DFT results

HSE06 (relaxed in HSE06) + transition-state theory with r²SCAN prefactors predicts that interstitial H in a non-crystalline In-Ga-Zn mixed oxide (In:Ga:Zn = 1:1:2 by moles of metal) (structure 6, 162 atoms per cell) (remark: a learned potential made the glass; the activation energy is too high, to judge by measurements) has an Ea of defect diffusion in charge state +1, 100–400 °C of 1.10 eV and a log10 of the diffusion prefactor in cm²/s (charge +1, 100 to 400 °C) of -1.8.

r²SCAN predicts that H diffusion along the Σ7 (21-30)[0001] symmetric tilt grain boundary in hcp Ru (remark: this method missed its lab check) has an energy penalty for substitutional occupancy by H relative to its most stable state there of 1.00 eV and an interstitial H energy relative to the most stable H site there of 0.00 eV.

RPBE ΔSCF on r²SCAN+rVV10 geometries gives a surface Cu atom (bonded to H and 9 Cu, and to Si of the adsorbate; level with the adsorbate-free surface's top heavy atom; one of 2 alike) beside intact adsorbed SiH3(NEt2) on adsorbate-free Cu(111) (θ = 1.14 nm⁻²) (remark: its lab check passed, but had no case like this) an EB(Cu 2p3/2) (EF = 0, calibrated to one experimental line) of 933.38 eV and a Cu 2p3/2 chemical shift referenced to the substrate's own Cu 2p3/2 line of 0.57 eV.

ωB97M-V without VV10//ωB97X-D3(BJ) gives gaseous YCp2(SH) (name: bis(cyclopentadienyl)(sulfanyl)yttrium) (remark: not checked against measurements) a mean electronic polarisability at zero frequency of 24.0 Å^3.

rev-vdW-DF2//r²SCAN+rVV10 gives the etch step (*O)3Si(SH) + HF(g) + H2O(g) → (*O)3SiF + H2O(g) + H2S(g) (HF replacing SH, with H2O as the proton's relay) on hydroxylated α-cristobalite SiO₂(101) (4.9 OH/nm², single silanols) (A_cell = 1.63 nm²) (remark: r2SCAN+rVV10 missed its lab check on barriers) a reaction barrier measured from the adsorbed initial state of 1.25 eV.

r²SCAN ΔSCF on HSE06 geometries predicts that an O atom (bonded to 4 Hf at 2.05 to 2.30 Å; 2.5 Å from the defect's centre; 3.4 Å into the amorphous HfO2 from the interface) at an O vacancy (charge +2; 2.7 Å into the amorphous HfO2 from the interface) in a stack of HfO₂-covered Si(001) (remark: atoms' shifts narrowly missed their lab check; one small model of the interface; includes a wider rearrangement of the stack; atoms move off their sites) has a core-level shift (CLS) of O 1s from its mean binding energy inside the pristine (defect-free) amorphous HfO₂ of 0.44 eV.

HSE06-D3(BJ)//r²SCAN+rVV10 gives the reaction Sc* + 3 F* + SiBr4(g) → Sc vacancy + ScF2Br(g) + SiFBr3(g) at a top Sc atom (originally bonded to 6 F) on hexacoordinate site on the (100) face of ScF₃ (1.62 nm² slab cell) (remark: r2SCAN+rVV10 missed its lab check on which materials etch; includes a rearrangement of the surface; the vacancy's form may be peculiar to r2SCAN+rVV10) a total reaction energy per atom removed of 4.67 eV.

r²SCAN predicts that GaP (F-43m) with Se on 6.25% of the P sites (1.5×10²¹ cm⁻³) (periodic array of neutral dopants, at the undoped r2SCAN lattice, no spin-orbit coupling) (remark: not checked against measurements) has an Ω_cell × rms electron–dopant matrix element Mkk′ for k and k′ 1.15 Å⁻¹ apart at 0.03 eV from the band edge of 85 eV Å³.

r²SCAN+rVV10 predicts that a 6-atom Zn cluster on bare rutile TiO2(110) (lowest heaped or upright form) (remark: depends on the slab's thickness) has a shortest Zn-Zn internuclear distance in the cluster of 2.31 Å, a min. distance to a surface oxygen atom of 1.87 Å, a Q_Bader of the cluster of 2.26 e, a μ_spin(cluster), Hirshfeld of 0.7 Bohr magnetons and a cluster/support interaction energy with the isolated cluster kept at its adsorbed geometry (positive for attraction) of 5.68 eV.

LDA on r²SCAN+rVV10 geometries predicts that a free-standing (101) slab of polar orthorhombic (Pca21) HfO₂ with 12 cation layers (polar c axis, 36 Å² surface cell with 3 H₂O adsorbed per face and 1 H⁺ moved from the P+ face to the P− face) (remark: not checked against measurements; the bare film is only metastable) has a H₂O uptake energy per cell with respect to the clean slab (negative values favor uptake) of -12.745 eV.

r²SCAN on PBEsol geometries predicts that randomly placed Sn atoms on W sites in W in Im-3m (3.0 per 100 lattice sites) has an approx. W share of PDOS(EF) of 99 % and an approx. Sn share of PDOS(EF) of 1 %.

r²SCAN+rVV10 gives Pd_6 cluster on clean Si-Co-Si-trilayer-terminated CoSi₂(111) (most stable flat-lying geometry) (remark: the flat form isn't level) a shortest Pd-Pd internuclear distance in the cluster of 2.74 Å, a min. distance to a surface silicon atom of 2.35 Å, a Q_Bader of the cluster of -2.50 e, a μ_spin(cluster), Hirshfeld of 0.0 Bohr magnetons and a cluster/support interaction energy with the isolated cluster kept at its adsorbed geometry (positive for attraction) of 22.65 eV.